First-principles data

## EuCsF₃ in Pnma, orthorhombic
r²SCAN results
formation enthalpy: -3.58 eV per atom

## NbWC in R3m
r²SCAN results
formation enthalpy: -0.21 eV per atom

## FrCaBr3 in Pm-3m
HSEsol results
formation enthalpy: -2.14 eV per atom

## strontium perchlorate in C2/m, monoclinic
r²SCAN results
formation enthalpy: -0.69 eV per atom
lab value: Sr(ClO4)2 (phase not stated): formation enthalpy = -184.19 kcal/mol (solution calorimetry)

## Mn₂LiSb₂ in P3̄m1, trigonal
r²SCAN results
formation enthalpy: -0.27 eV per atom

## titanium(III) chloride in C2/m, monoclinic
r2SCAN+rVV10 results
formation enthalpy: -1.99 eV per atom
lab value: TiCl3 (phase not stated): formation enthalpy = -172.3 kcal/mol (298 K, reduction equilibria)

## BeCuScP₂ in P3m1, trigonal
r²SCAN results
formation enthalpy: -0.85 eV per atom

## MgY₄Se₃S₄ in Cm, monoclinic
r²SCAN results
formation enthalpy: -2.14 eV per atom

## PtSbSe in P213
GGA-PBE results
formation enthalpy: -0.42 eV per atom

## Ca3AlN3 in C2/m
r²SCAN results
formation enthalpy: -1.18 eV per atom

## CrMnRbF₆ in F4̄3m, cubic
r2SCAN+U results
formation enthalpy: -3.05 eV per atom

## NiBO₃ in R3̄c, rhombohedral
r2SCAN+rVV10 results
formation enthalpy: -1.82 eV per atom

## Rb2Te2 in Pbam
r2SCAN+rVV10 results
formation enthalpy: -1.03 eV per atom

## MoTi in Pm3̄m, cubic
r²SCAN results
formation enthalpy: 0.00 eV per atom

## HgAgSCl in P2₁/m, monoclinic
r²SCAN results
formation enthalpy: -0.41 eV per atom

## vacancy-ordered double perovskite cesium tin(IV) bromide
r²SCAN results
formation enthalpy: -1.45 eV per atom